Cd2Sn2Sb3As in C2 was studied in r2SCAN + SOC (remark: The undoped crystal's own electrons and holes change the coefficient by 10 μV/K or more up to 10¹⁹ per cm³ at 300 K, up to 10¹⁹ at 600 K and up to 10²⁰ at 900 K, and the second set's often at heavier doping and lower temperature too. Those values, of which some even have their sign reversed, hang on the gap, and on giving electrons and holes the same relaxation time. r2SCAN usually makes a gap too narrow. HSE06 gives these bands a gap of 0.04 eV), where its undoped conductivity σ divided by scattering time τ at 300 K equals 0.40 ×10¹⁸ per Ω m s, its undoped conductivity σ divided by scattering time τ at 600 K equals 1.2 ×10¹⁸ per Ω m s and its undoped conductivity σ divided by scattering time τ at 900 K equals 2.6 ×10¹⁸ per Ω m s.

Within r2SCAN+U, orthorhombic sodium ferrate(VI) in Cmcm, No. 63 (remark: has imaginary modes; without LO-TO splitting) is found to have a highest optical phonon frequency at Γ of 916 cm-1.

BaSnSi2O6 in Cmcm (at 600 K) was studied in r2SCAN, where its median v$_{g}$ (heat carriers, highest-κ direction) equals 2.3 km/s and its median relaxation time of heat-carrying phonons along the highest-κ direction equals 1.3 ps.

Experiment gives WO3 (P21/c) an electronic permittivity of 5 (300 K), a refractive index of 2.3 and a size of the birefringence of 0.42 (single crystal, 298 K, maximum birefringence, modified Chaulnes method). triclinic tungstia was studied in HSE06, where its high-frequency relative permittivity equals 4.88, its optical refractive index equals 2.21, its birefringence equals 0.224, its normal-incidence reflectance below the band gap equals 0.142 and its electronic polarizability volume equals 7.21 Å³ per formula unit.